{"formula": "MgBaSbF", "sg": "P4/nmm, no. 129", "case": "at 600 kelvin", "xc": "r²SCAN+rVV10", "grain-interior phonon thermal conductivity parallel to a at 100 nm grain size [W m-1 K-1]": 1.9, "b-axis lattice thermal conductivity of a single 100 nm grain [W m-1 K-1]": 1.9, "phonon thermal conductivity in the c direction inside one 100 nm grain [W m-1 K-1]": 1.1}
{"formula": "PdAg₂O₂", "sg": "Immm, no. 71", "xc": "HSE", "high-frequency dielectric constant ε_∞": 7.61, "refractive index": 2.76, "birefringence Δn": 0.251, "below-gap reflectance": 0.219, "electronic contribution to the polarizability [Å³ per formula unit]": 11.2}
{"formula": "Ba2MgReN4", "sg": "P21/m", "case": "at 300 K", "xc": "r²SCAN", "median phonon mean free path for heat conduction [nm]": 52, "v_median of heat-carrying phonons [km s⁻¹]": 2.4, "median τ of heat-carrying phonons [ps]": 18}
{"formula": "MnZnMg₁₄O₁₆", "sg": "Pmmm, no. 47", "xc": "r²SCAN+U", "square root of the a-axis mean-square displacement of Mg at 298 K [Å]": 0.065, "r.m.s. amplitude of vibration of magnesium parallel to the b axis at 298 K [Å]": 0.064, "square root of the c-axis mean-square displacement (MSD) of Mg at 298 K [Å]": 0.064, "square root of the a-axis mean-square displacement of Zn at 298 K [Å]": 0.066, "r.m.s. amplitude of vibration of zinc parallel to the b axis at 298 K [Å]": 0.061, "square root of the c-axis mean-square displacement (MSD) of Zn at 298 K [Å]": 0.072}